Simulation summary

- ScFeGe (space group P-62m), +0.5% biaxial strain in the (10-10) plane: DFT-LDA magnetic moment 0.53 μB per atom